First-principles data

At the WC level, Sn3SeTe2 [#164] (-2.25% biaxial strain in the (0001) plane, other dimensions held) shows an energy difference ΔE with respect to the unstrained lattice of 11.35 meV per atom and a half-trace of the in-plane stress tensor (compression negative) of -2.856 GPa.
According to PET-OMAD-S (machine-learned potential), Tl2SiF6 [Fm-3m] (-2% biaxial strain in the (111) plane) has an energy difference ΔE with respect to the unstrained lattice of 1.240 meV per atom and a half-trace of the in-plane stress tensor (compression negative) of -0.603 GPa.
At the MACE-MPA-0 (machine-learned potential) level, ordered In0.5Ga0.5AlO3 [#8] (+1.5% biaxial strain in the (010) plane) shows an energy difference ΔE with respect to the unstrained lattice of 4.865 meV per atom and a half-trace of the in-plane stress tensor (compression negative) of 4.547 GPa.
According to MACE-MPA-0 (machine-learned potential), zinc-blende InSb [#216] (-1% uniaxial strain along [110]) has an energy difference ΔE with respect to the unstrained lattice of 0.532 meV per atom and an axial stress under uniaxial loading (tensile positive) of -0.476 GPa.
At the MACE-MPA-0+D3(BJ) (machine-learned potential) level, ordered Na0.5Li0.5Ta0.5Nb0.5O3 [#146] (+1.2% uniaxial strain along [0001]) shows an energy difference ΔE with respect to the unstrained lattice of 0.563 meV per atom and an axial stress under uniaxial loading (tensile positive) of 1.216 GPa.
According to PET-OMAD-S+D3(BJ) (machine-learned potential), ordered In0.75Ga0.25Te0.5Se0.5 [#156] (+0.5% biaxial strain in the (0001) plane) has an energy difference ΔE with respect to the unstrained lattice of 0.366 meV per atom and a half-trace of the in-plane stress tensor (compression negative) of 0.387 GPa.
According to SevenNet-0 (machine-learned potential), ZrNbMn [#74] (+0.8% uniaxial strain along [001]) (remark: doubtful: it relaxed to a cell whose proportions differ from the given one's by over 8%) has an energy difference ΔE with respect to the unstrained lattice of 0.144 meV per atom and an axial stress under uniaxial loading (tensile positive) of 0.323 GPa.
At the PBE level, PbSi5N8 [#166] (-1.5% biaxial strain in the (0001) plane) (remark: doubtful) shows an energy difference ΔE with respect to the unstrained lattice of 9.042 meV per atom.
At the GFN1-xTB (tight binding) level, AgCl [F-43m] (+1% uniaxial strain along [110]) shows an energy difference ΔE with respect to the unstrained lattice of 0.144 meV per atom and an axial stress under uniaxial loading (tensile positive) of 0.168 GPa.
At the PET-OMat-S (machine-learned potential) level, ordered Ta0.4Nb0.6N [#187] (+0.8% biaxial strain in the (0001) plane) shows an energy difference ΔE with respect to the unstrained lattice of 3.138 meV per atom and a half-trace of the in-plane stress tensor (compression negative) of 5.657 GPa.
According to PET-MAD-S 1.6 (machine-learned potential), PtCoO2 [#166] (-2.25% biaxial strain in the (0001) plane) has an energy difference ΔE with respect to the unstrained lattice of 16.95 meV per atom and a half-trace of the in-plane stress tensor (compression negative) of -12.00 GPa.
According to r²SCAN+D3(BJ), cubic SrTiO3 [Pm-3m] (+2% uniaxial strain along [001]) has an energy difference ΔE with respect to the unstrained lattice of 4.311 meV per atom and an axial stress under uniaxial loading (tensile positive) of 5.691 GPa.
At the GFN1-xTB (tight binding) level, Sn2SiGe3 [#156] (+1% biaxial strain in the (0001) plane) shows an energy difference ΔE with respect to the unstrained lattice of 1.755 meV per atom and a half-trace of the in-plane stress tensor (compression negative) of 1.084 GPa.
According to PBE, Al5N2PAs2 [#160] (-0.8% uniaxial strain along [0001]) has an energy difference ΔE with respect to the unstrained lattice of 0.590 meV per atom and an axial stress under uniaxial loading (tensile positive) of -1.374 GPa.
At the PBE level, wurtzite MgO [P63mc] (-2% biaxial strain in the (10-10) plane) shows an energy difference ΔE with respect to the unstrained lattice of 5.053 meV per atom and a half-trace of the in-plane stress tensor (compression negative) of -3.145 GPa.
According to PBE, ordered In0.5Ga0.5N [#115] (-2% uniaxial strain along [100]) has an energy difference ΔE with respect to the unstrained lattice of 3.517 meV per atom and an axial stress under uniaxial loading (tensile positive) of -4.062 GPa.
According to PET-MAD-S 1.6 (machine-learned potential), Si7C [P3m1] (+1.6% uniaxial strain along [11-20], other dimensions held) has an energy difference ΔE with respect to the unstrained lattice of 2.388 meV per atom and an axial stress under uniaxial loading (tensile positive) of 2.682 GPa.
According to PBEsol, ordered In0.5Ga0.5P0.75Sb0.25 [#38] (+3% biaxial strain in the (010) plane) has an energy difference ΔE with respect to the unstrained lattice of 16.83 meV per atom and a half-trace of the in-plane stress tensor (compression negative) of 3.585 GPa.
At the PET-OMat-S (machine-learned potential) level, Ni3Cu2Al5 [#123] (-3% uniaxial strain along [110]) shows an energy difference ΔE with respect to the unstrained lattice of 5.274 meV per atom and an axial stress under uniaxial loading (tensile positive) of -4.364 GPa.
According to PBE, In3BAs4 [Pm] (+3% uniaxial strain along [010]) has an energy difference ΔE with respect to the unstrained lattice of 4.536 meV per atom and an axial stress under uniaxial loading (tensile positive) of 1.926 GPa.
According to PET-OMat-S (machine-learned potential), ScNbSi2 [Pmc21] (-1% biaxial strain in the (001) plane) has an energy difference ΔE with respect to the unstrained lattice of 2.821 meV per atom and a half-trace of the in-plane stress tensor (compression negative) of -2.764 GPa.
According to SevenNet-0 (machine-learned potential), Ir2Se3 [#60] (+3% biaxial strain in the (001) plane) has an energy difference ΔE with respect to the unstrained lattice of 14.71 meV per atom and a half-trace of the in-plane stress tensor (compression negative) of 4.276 GPa.
At the PET-OMAD-S (machine-learned potential) level, vacancy-ordered double perovskite Cs2HfI6 (+3% biaxial strain in the (110) plane, other dimensions held) shows an energy difference ΔE with respect to the unstrained lattice of 5.119 meV per atom and a half-trace of the in-plane stress tensor (compression negative) of 0.575 GPa.
At the PBE level, TiSiC2 [P3m1] (+2% biaxial strain in the (0001) plane, other dimensions held) shows an energy difference ΔE with respect to the unstrained lattice of 12.43 meV per atom and a half-trace of the in-plane stress tensor (compression negative) of 8.196 GPa.
According to PBE, In3Cu5O4 [#5] (+1.5% biaxial strain in the (100) plane) has an energy difference ΔE with respect to the unstrained lattice of 0.483 meV per atom and a half-trace of the in-plane stress tensor (compression negative) of 0.460 GPa.
According to PBEsol, W2MoO9 [#164] (-1.6% uniaxial strain along [0001]) has an energy difference ΔE with respect to the unstrained lattice of 2.067 meV per atom and an axial stress under uniaxial loading (tensile positive) of -2.886 GPa.
According to PET-OMAD-S (machine-learned potential), AgCu [#156] (-0.75% biaxial strain in the (11-20) plane) has an energy difference ΔE with respect to the unstrained lattice of 0.845 meV per atom and a half-trace of the in-plane stress tensor (compression negative) of -1.246 GPa.
According to HSEsol, Pt3S4Se2 [P-3m1] (+3% biaxial strain in the (0001) plane, other dimensions held) (remark: doubtful: it includes the strain energy of another functional's geometry) has an energy difference ΔE with respect to the unstrained lattice of 76.89 meV per atom.
According to PET-MAD-S 1.6 (machine-learned potential), Pt2NiCuAl5 [#156] (-1.5% uniaxial strain along [0001]) has an energy difference ΔE with respect to the unstrained lattice of 1.187 meV per atom and an axial stress under uniaxial loading (tensile positive) of -1.525 GPa.
At the PET-OMat-S (machine-learned potential) level, layered perovskite Sr2MoO4 (+2.4% uniaxial strain along [100]) shows an energy difference ΔE with respect to the unstrained lattice of 0.838 meV per atom and an axial stress under uniaxial loading (tensile positive) of 1.209 GPa.
At the PBEsol level, CaCdZnO3 [#156] (-3% biaxial strain in the (0001) plane) shows an energy difference ΔE with respect to the unstrained lattice of 11.25 meV per atom and a half-trace of the in-plane stress tensor (compression negative) of -3.951 GPa.
According to rigid-ion Morse (force field), ScAlO3 [#12] (-2.25% uniaxial strain along [100], other dimensions held) has an energy difference ΔE with respect to the unstrained lattice of 4.876 meV per atom and an axial stress under uniaxial loading (tensile positive) of -6.436 GPa.